First-principles data

[DFT-LDA] NiScC2, film, in (100) orientation,, t ≈ 8 Å, outermost Ni atoms replaced with Cu: net magnetic moment μ = 0.00 μB/atom